At the r2SCAN level, a (101)-oriented surface of tetragonal AlAuTe2 (I-42d) shows an E_surf of 0.20 J/m^2. According to r²SCAN+rVV10, a (001)-oriented surface of orthorhombic NbAcO4 (Pnma) has an E_surf of 0.73 J/m^2. At the PBEsol level, the (111) surface of Ti6InGa (Pm-3) shows an E_surf of 2.07 J/m^2. According to r2SCAN, a (110)-oriented surface of monoclinic Hf2CdMgN4 (P2/c) has an E_surf of 1.28 J/m^2. At the r2SCAN level, a (201)-oriented surface of orthorhombic Pt2NiTh3 (Cmcm) (non-spin-polarized) shows an E_surf of 1.28 J/m^2. According to r²SCAN+rVV10, a (10-18)-oriented surface of trigonal Ga2GeTe2 (P3m1) (remark: may be polar) has an E_surf of 0.60 J/m^2. According to r2SCAN, a (012)-oriented surface of orthorhombic FeMn (Pmma) (remark: perhaps lowered by a distortion) has an E_surf of 1.75 J/m^2. According to r2SCAN, a (210)-oriented surface of cubic IrRuVMg (F-43m) has an E_surf of 2.74 J/m^2. According to r²SCAN+rVV10, a (10-11)-oriented surface of rhombohedral Bi2K6O (R-3) (remark: may be polar) has an E_surf of 0.35 J/m^2. At the r²SCAN+rVV10 level, the (10-10) surface of LaAl3C3 (P63/mmc) shows an E_surf of 1.57 J/m^2. According to r2SCAN, the (11-1) surface of Ni6B5 (C2/c) (no spin) has an E_surf of 2.20 J/m^2. According to r2SCAN, a (010)-oriented surface of monoclinic Al2MgCaLi2N4 (Pc) has an E_surf of 1.76 J/m^2. According to r²SCAN+rVV10, a (10-1)-oriented surface of monoclinic Hf4Ge7MoF32 (Pm) has an E_surf of 0.16 J/m^2. According to r2SCAN, a (111)-oriented surface of cubic PbGe53 (F-43m) (remark: may be polar) has an E_surf of 1.13 J/m^2. At the r²SCAN+rVV10 level, the (001) surface of Li4Sr4Sb3As (Pm) shows an E_surf of 0.80 J/m^2. According to r²SCAN+rVV10, a (11-20)-oriented surface of hexagonal SnHfBa3Se4S3 (P63) has an E_surf of 0.53 J/m^2. At the r²SCAN+rVV10 level, the (210) surface of ZnTiN2 (Pna21) (remark: may be polar) shows an E_surf of 2.07 J/m^2. According to r²SCAN+U, the (01-12) surface of GaVO4 (P3121) has an E_surf of 0.70 J/m^2. At the r2SCAN level, a (001)-oriented surface of monoclinic Pt17Ge9 (Cm) shows an E_surf of 1.18 J/m^2. At the r2SCAN level, a (201)-oriented surface of tetragonal Ga5Cd2Cu4Na (P4/mbm) shows an E_surf of 0.70 J/m^2. According to r²SCAN+rVV10, a (3-2-12)-oriented surface of rhombohedral TlSbF6 (R-3) has an E_surf of 0.26 J/m^2. According to r2SCAN, a (22-1)-oriented surface of monoclinic PbAl7Ga7CdAs16 (C2) has an E_surf of 0.74 J/m^2. At the r²SCAN+rVV10 level, a (101)-oriented surface of orthorhombic SnAg2Te3 (Imm2) shows an E_surf of 0.40 J/m^2. According to r²SCAN+rVV10, the (100) surface of Mg3CTe (Pm-3m) has an E_surf of 0.86 J/m^2.